When the reaction [C8H17S]* + Hf(NMe2)4 → NMe2* + [C8H17S]Hf(NMe2)3 (Hf(NMe2)4 = tetrakis(dimethylamido)hafnium) at a full inhibitor layer of 1-octanethiol (bound by OctSH + OH* → C8H17S* + H2O; 4.2 per nm²), less one molecule per cell, on amorphous HfO2 with 6.7 OH per nm² (1.19 nm² cell) is calculated with optB88-vdW//r²SCAN+rVV10 (remark: not checked against measurements; from a constrained structure, not a true saddle; one patch of a glass that a learned potential made; the products lie above the transition state), the saddle-point energy relative to the isolated reactants is -0.41 eV.

We ran optB88-vdW//r²SCAN+rVV10 on the reaction O-H* + Ru(EtCp)2 → O-Ru(EtCp)* + EtCpH (Ru(EtCp)2 = bis(ethylcyclopentadienyl)ruthenium) at a full inhibitor layer of (dimethylamino)dimethyl(3,3,3-trifluoropropyl)silane (bound by SiMe2(C2H4CF3)(NMe2) + H* → SiC5H10F3* + C2H7N; 2.1 per nm²) on amorphous SiO2 surface bearing 4.1 OH groups per nm² (A = 1.45 nm² per cell) (remark: not checked against measurements; one patch of a glass that a learned potential made; the slab has a lower form) and found that its E(adsorbed products) − E(separated reactants) is 0.87 eV.

We ran transition-state theory on optB88-vdW//r²SCAN+rVV10 on the reaction Ir(acac)3 → Ir(acac)2* + acac* (Ir(acac)3 = tris(acetylacetonato)iridium) on clean Ru(0001) surface (in-plane cell area 1.57 nm², pressure of the gas 10 Pa) (remark: r2SCAN+rVV10 missed its lab check on sticking probabilities; crowded by its periodic images; the adsorbed molecule has a nearly broken bond; the product can fall back, so it assumes a further step that takes 1 s; with estimated vibrations) and found that its log10 of the site-normalised net rate (s⁻¹) at 150 °C, parallel reactions not considered is -1.4, its log10 of the site-normalised net rate (s⁻¹) at 250 °C, parallel reactions not considered is 0.6, its log10 of the site-normalised net rate (s⁻¹) at 350 °C, parallel reactions not considered is 0.6 and its log10 of the site-normalised net rate (s⁻¹) at 450 °C, parallel reactions not considered is 0.5.

When the reaction HfCp2Me2 → HfC11H13* + CH3* (HfCp2Me2 = bis(cyclopentadienyl)dimethylhafnium) at a full inhibitor layer of acetylacetone (enol) (bound by Hacac → C5H7O2* + ½ H2; 2.7 per nm²), less one molecule per cell, on clean Cu(111) surface (in-plane cell area 1.48 nm², pressure of the gas 10 Pa) is calculated with transition-state theory on rev-vdW-DF2//r²SCAN+rVV10 (remark: not checked against measurements; a lower path may exist; from a constrained structure, not a true saddle; the inhibitors move aside, over an unknown barrier; with estimated vibrations), the Arrhenius Ea of the reaction from the adsorbed state at 250 °C is 1.04 eV, the log10[k(250 °C)/s⁻¹] for the adsorbed precursor state reacting is 2.1, the common logarithm of the rate coefficient for the reverse process (per second) at 250 °C is 7.4 and the log10(forward TOF / s⁻¹) at 250 °C, without the back reaction is -4.8.

When the reaction Ru(acac)2(CO)2 → Ru(acac)(CO)2* + acac* (Ru(acac)2(CO)2 = bis(acetylacetonato)dicarbonylruthenium) on TiN (100), bare (A = 1.78 nm² per cell) is calculated with optB88-vdW//r²SCAN+rVV10 (remark: r2SCAN+rVV10 missed its lab check on barriers; from a constrained structure, not a true saddle), the saddle-point energy relative to the isolated reactants is 0.07 eV.

When WF6 adsorbed on a full inhibitor layer of butanethiol (bound by BuSH → C4H9S* + ½ H2; 6.1 per nm²) on clean W(110) surface (A = 1.48 nm² per cell) is calculated with transition-state theory on r²SCAN+rVV10 (remark: not checked against measurements; the adsorbed precursor is ionized, so this holds only at about one per cell; with estimated vibrations), the Arrhenius Ea for molecular desorption at 400 °C is 0.77 eV, the log10 of the pre-exponential for desorption of the adsorbed molecule without reaction, in s⁻¹, at 400 °C is 15.5, the lg(k_des/s⁻¹), molecular desorption, T = 250 °C is 8.1, the lg(k_des/s⁻¹), molecular desorption, T = 400 °C is 9.7 and the lg(k_des/s⁻¹), molecular desorption, T = 550 °C is 10.8.